DFT results

monoclinic In4As2NP [Cm, No. 8], +2% uniaxial strain along [001] by HISS+SOC -> average volume per atom 23.7 Å³/atom
InGa3Al2Sb6 [Cm] by MACE-MPA-0 (machine-learned potential) -> average volume per atom 30.8 Å³/atom